DFT results

With DFT (r2SCAN), we obtain for rhombohedral TaY6O12 (space group R-3) an electron mass m* in the basal (ab) plane of 5.8 m0 and an electron effective mass me* along the c direction of 8.5 m0.
With r2SCAN+rVV10, we obtain for Cs3Ca2PuCl9 (space group P-3m1) an electron mass m* in the basal (ab) plane of 2.6 m0 and an electron effective mass me* along the c direction of 2.6 m0.
With DFT (r2SCAN), we obtain for monoclinic RuMgNd2O6 (space group P2_1/c) an effective mass of conduction electrons along a direction inclined 14° to the reciprocal lattice vector a* of 9.3 m0, an electron effective mass along a direction 14° from [001] of 12 m0 and an electron effective mass along the b axis of 20 m0.
With r2SCAN+rVV10, we obtain for triclinic C12H9Cl2N3O4 (space group P-1) a conduction-band effective mass at 20° from [1−10] of 4.2 m0, an electron mass 18° off the ab-plane normal of 12 m0 and an effective mass of conduction electrons along a direction inclined 22° to the reciprocal lattice vector a* of 21 m0.
With r2SCAN+rVV10, we obtain for rhombohedral Pa3NaRb4Se8 (space group R-3m) an electron mass m* in the basal (ab) plane of 6.1 m0 and an electron effective mass me* along the c direction of 5.6 m0.
Calculations on C2H5N4O3PZn (space group C2/c) with r2SCAN+rVV10 yield an effective mass of conduction electrons along a direction inclined 20° to the reciprocal lattice vector a* of 3.2 m0, an electron effective mass along the b axis of 5.9 m0 and an electron effective mass along a direction 20° from [001] of 36 m0.
Calculations on tetragonal Rb3Ge2Br5Cl2 (space group I4/mmm) with r2SCAN+rVV10 yield an electron mass m* in the basal (ab) plane of 0.16 m0 and an electron effective mass me* along the c direction of 16 m0.
Calculations on monoclinic C12H14Br2CdN2 (space group P2_1/c) with r2SCAN+rVV10 yield an electron effective mass along a direction 15° from [001] of 2.6 m0, an effective mass of conduction electrons along a direction inclined 15° to the reciprocal lattice vector a* of 5.2 m0 and an electron effective mass along the b axis of 13 m0.
Calculations on MnZrCl6 (space group R-3) with r2SCAN+U+rVV10 yield an electron mass m* in the basal (ab) plane of 3.0 m0 and an electron effective mass me* along the c direction of 7.6 m0.
Calculations on Rb2Co(SeO4)2·6H2O Tutton's salt with r2SCAN+U yield a conduction-band effective mass at 19° from the a axis of 0.61 m0, an electron mass 19° off the ab-plane normal of 0.62 m0 and an electron effective mass along the b axis of 0.64 m0.
Calculations on triclinic C9H12ClN3O4 (space group P-1) with r2SCAN+rVV10 yield an effective mass of conduction electrons along a direction inclined 26° to the reciprocal lattice vector a* of 2.8 m0 and a conduction-band effective mass at 10° from [1−10] of 7.3 m0.
With r2SCAN+rVV10, we obtain for hexagonal manganese tetrathiomolybdate (space group P-6m2) an electron mass m* in the basal (ab) plane of 1.7 m0 and an electron effective mass me* along the c direction of 2.2 m0.